NH4AgMoS4 (space group I-4) by r²SCAN+SOC (remark: The undoped crystal's own electrons and holes change the coefficient by 10 μV/K or more up to 10¹⁸ per cm³ at 900 K, and the second set's often at heavier doping and lower temperature too. Those values hang on the gap, and on giving electrons and holes the same relaxation time. r2SCAN usually makes a gap too narrow. HSE06 gives these bands a gap of 2.02 eV) -> σ$_{aa}$/τ at zero doping and T = 900 K 0.0015 ×10¹⁸ per Ω m s, σ$_{c}$/τ (undoped, 900 K) 0.0041 ×10¹⁸ per Ω m s
rhombohedral N3 W1 Y1 (space group R3c, #161) by r²SCAN+SOC -> σ$_{aa}$/τ at zero doping and T = 900 K 0.00064 ×10¹⁸ per Ω m s, σ$_{c}$/τ (undoped, 900 K) 0.00065 ×10¹⁸ per Ω m s
kesterite Cu$_{2}$ZnGeTe$_{4}$ by HSE06+SOC -> σ$_{aa}$/τ at zero doping and T = 300 K 0.0011 ×10¹⁸ per Ω m s, σ$_{aa}$/τ at zero doping and T = 600 K 0.11 ×10¹⁸ per Ω m s, σ$_{aa}$/τ at zero doping and T = 900 K 0.70 ×10¹⁸ per Ω m s, σ$_{c}$/τ (undoped, 300 K) 0.00096 ×10¹⁸ per Ω m s, σ$_{c}$/τ (undoped, 600 K) 0.099 ×10¹⁸ per Ω m s, σ$_{c}$/τ (undoped, 900 K) 0.58 ×10¹⁸ per Ω m s
Ca4Hf4O11 (space group Pm) by HSE06+SOC -> conductivity-to-relaxation-time ratio (undoped, most conductive direction, 900 K) 0.00056 ×10¹⁸ per Ω m s, undoped conductivity-to-relaxation-time ratio in the second most conductive principal direction at 900 K 0.00053 ×10¹⁸ per Ω m s, smallest principal value of intrinsic σ/τ at 900 K 0.00019 ×10¹⁸ per Ω m s
chalcopyrite AgGaSe$_{2}$ by r²SCAN+SOC (remark: The undoped crystal's own electrons and holes change the coefficient by 10 μV/K or more up to 10¹⁸ per cm³ at 900 K, and the second set's often at heavier doping and lower temperature too. Those values hang on the gap, and on giving electrons and holes the same relaxation time. r2SCAN usually makes a gap too narrow. HSE06 gives these bands a gap of 1.41 eV) -> σ/τ (undoped, 600 K) 0.00098 ×10¹⁸ per Ω m s, σ/τ (undoped, 900 K) 0.031 ×10¹⁸ per Ω m s
monoclinic Sn1 Te4 Y2 (space group C2/m, #12) by HSE06+SOC -> conductivity-to-relaxation-time ratio (undoped, most conductive direction, 600 K) 0.0039 ×10¹⁸ per Ω m s, conductivity-to-relaxation-time ratio (undoped, most conductive direction, 900 K) 0.087 ×10¹⁸ per Ω m s, undoped conductivity-to-relaxation-time ratio in the second most conductive principal direction at 600 K 0.0032 ×10¹⁸ per Ω m s, undoped conductivity-to-relaxation-time ratio in the second most conductive principal direction at 900 K 0.078 ×10¹⁸ per Ω m s, smallest principal value of intrinsic σ/τ at 600 K 0.0029 ×10¹⁸ per Ω m s, smallest principal value of intrinsic σ/τ at 900 K 0.064 ×10¹⁸ per Ω m s
eta-Ta$_{2}$N$_{3}$ by HSE06+SOC -> σ/τ (undoped, 300 K) 170 ×10¹⁸ per Ω m s, σ/τ (undoped, 600 K) 170 ×10¹⁸ per Ω m s, σ/τ (undoped, 900 K) 160 ×10¹⁸ per Ω m s
hexagonal Ag1 Bi1 S1 Se1 (space group P6$_{3}$mc, #186) by r²SCAN+SOC (remark: The undoped crystal's own electrons and holes change the coefficient by 10 μV/K or more up to 10¹⁹ per cm³ at 600 K and up to 10²⁰ at 900 K, and the second set's often at heavier doping and lower temperature too. Those values, of which some even have their sign reversed, hang on the gap, and on giving electrons and holes the same relaxation time. r2SCAN usually makes a gap too narrow. HSE06 gives these bands a gap of 0.85 eV) -> σ/τ (undoped, 600 K) 0.046 ×10¹⁸ per Ω m s, σ/τ (undoped, 900 K) 0.52 ×10¹⁸ per Ω m s